DFT results

[SevenNet-0 (machine-learned potential)] HgMgTe2 [Cm, #8]: atomic volume = 35.7 Å³ per atom